DFT results

When Ti3VRu2Si4 [Amm2] is calculated with r²SCAN (remark: doubtful: the cell and its end members may not have kept one structure), the ΔE_mix vs. P4/mbm Ti2RuSi2 and P4/mbm V2RuSi2 is -8.991 meV/atom.